Calculated properties

Q: What does r²SCAN-D4/SMD//B3LYP-D4 with 12 explicit outer waters give for the aqueous acid–base equilibrium [Hf(C2H5NO2)(OH)4(H2O)] ⇌ [Hf(C2H4NO2)(OH)4]⁻ + H⁺ + H2O (ligand, in any protonation state: glycinate) (remark: the same calculation in ωB97M-V/SMD missed its lab check; the method's mean absolute error on like measurements is 2.6 log units)?
A: The ionisation constant pKa at 25 °C is 5.5.

Task: estimate the PBE0-D3(BJ)/SMD//B3LYP-D4 with no outer waters and a literature proton hydration energy result for the reversible dissociation of H2SO3(aq) to HSO3⁻(aq) and H⁺(aq) (ligand, in any protonation state: sulfite) (remark: the same calculation in ωB97M-V/SMD missed its lab check; the method's mean absolute error on like measurements is 3.8 log units).
Answer: ionisation constant pKa at 25 °C -0.4

Q: What does r²SCAN-D4/SMD//B3LYP-D4 with 12 explicit outer waters give for the formation of the [Fe(C2H5O7P2)(OH)(H2O)3]⁻ anion by H⁺ release from aqueous [Fe(C2H6O7P2)(OH)(H2O)3] (ligand, in any protonation state: 1-hydroxyethane-1,1-diphosphonate) (remark: the same calculation in ωB97M-V/SMD missed its lab check; the method's mean absolute error on like measurements is 2.6 log units)?
A: The ionisation constant pKa at 25 °C is 1.2.

Q: What does PBE0-D3(BJ)/SMD//B3LYP-D4 with 12 explicit outer waters give for the acid dissociation [Co(C6H4O2)(H2O)4] ⇌ [Co(C6H4O2)(OH)(H2O)]⁻ + H⁺ + 2 H2O in water (ligand, in any protonation state: catecholate) (remark: the same calculation in ωB97M-V/SMD missed its lab check; the method's mean absolute error on like measurements is 2.2 log units)?
A: The ionisation constant pKa at 25 °C is 10.7.

Q: What does LC-ωPBE-D3(BJ)/SMD//B3LYP-D4 with no outer waters and a literature proton hydration energy give for the aqueous equilibrium [Sn(C2H3N3)(H2O)3]²⁺ ⇌ [Sn(C2H3N3)(OH)(H2O)2]⁺ + H⁺ (ligand, in any protonation state: 1,2,4-triazole) (remark: the same calculation in ωB97M-V/SMD missed its lab check; the method's mean absolute error on like measurements is 4.1 log units)?
A: The ionisation constant pKa at 25 °C is 1.8.

Q: What does ωB97M-V/SMD//B3LYP-D4 with 12 explicit outer waters plus a DLPNO-CCSD(T) correction found without them give for the deprotonation of [In(CH3N5)(OH)(H2O)4]²⁺ in water to give [In(CH3N5)(OH)2(H2O)3]⁺ and H⁺ (ligand, in any protonation state: 5-aminotetrazolate) (remark: the same calculation in ωB97M-V/SMD missed its lab check; the method's mean absolute error on like measurements is 1.9 log units)?
A: The ionisation constant pKa at 25 °C is 6.6.

Q: What does r²SCAN-D4/SMD//B3LYP-D4 with no outer waters and a literature proton hydration energy give for the aqueous equilibrium [Cu(C4H5O6)(H2O)5]⁺ ⇌ [Cu(C4H4O6)(H2O)3] + 2 H2O + H⁺ (ligand, in any protonation state: L-tartrate) (remark: the same calculation in ωB97M-V/SMD missed its lab check; the method's mean absolute error on like measurements is 4.0 log units)?
A: The ionisation constant pKa at 25 °C is -1.7.

Q: What does r²SCAN-D4/SMD//B3LYP-D4 with no outer waters and a literature proton hydration energy give for the deprotonation of [Co(NH3)(H2O)5]²⁺ in water to give [Co(NH3)(OH)(H2O)4]⁺ and H⁺ (remark: the same calculation in ωB97M-V/SMD missed its lab check; the method's mean absolute error on like measurements is 4.0 log units; a structure keeps a stray imaginary mode)?
A: The ionisation constant pKa at 25 °C is 8.9.

Task: estimate the ωB97M-V/SMD//B3LYP-D4 with no outer waters and a literature proton hydration energy result for the aqueous acid–base equilibrium [CdCl2(H2O)4] ⇌ [CdCl2(OH)(H2O)2]⁻ + H⁺ + H2O (remark: this method missed its lab check; the method's mean absolute error on like measurements is 4.1 log units).
Answer: ionisation constant pKa at 25 °C 9.7 and standard reaction free energy ΔG° at 25 °C 55.2 kJ/mol

Task: estimate the r²SCAN-D4/SMD//B3LYP-D4 with 12 explicit outer waters result for the dissociation step [Zn(C2H4NO2)(H2O)4]⁺ = [Zn(C2H4NO2)(OH)(H2O)3] + H⁺ (aqueous) (ligand, in any protonation state: glycinate) (remark: the same calculation in ωB97M-V/SMD missed its lab check; the method's mean absolute error on like measurements is 2.6 log units).
Answer: ionisation constant pKa at 25 °C 7.4

Task: estimate the PBE0-D3(BJ)/SMD//B3LYP-D4 with 12 explicit outer waters result for the deprotonation of [RuF(OH)(H2O)4]²⁺ in water to give [RuF(OH)2(H2O)3]⁺ and H⁺ (remark: the same calculation in ωB97M-V/SMD missed its lab check; the method's mean absolute error on like measurements is 2.2 log units).
Answer: ionisation constant pKa at 25 °C -2.2

Task: estimate the ωB97M-V/SMD//B3LYP-D4 with 12 explicit outer waters plus a DLPNO-CCSD(T) correction found without them result for the formation of [Bi(HO2)(OH)(H2O)3]⁺(aq) from [Bi(H2O2)(OH)(H2O)4]²⁺(aq) with release of H⁺ and H2O into solution (ligand, in any protonation state: peroxide) (remark: the same calculation in ωB97M-V/SMD missed its lab check; the method's mean absolute error on like measurements is 1.9 log units).
Answer: ionisation constant pKa at 25 °C 0.6